When gaseous W(CO)5(SMe2) (name: pentacarbonyl(dimethyl sulfide)tungsten) is calculated with ωB97X-D3(BJ), the largest ∠C–W–S is 179 °.